Calculated properties

Calculations on Zn substituting for Ni (site 3 of 3) in CuNiS2 (P3m1) (1 in 9) with DFT (PBEsol) yield an energy of substitution of -0.25 eV.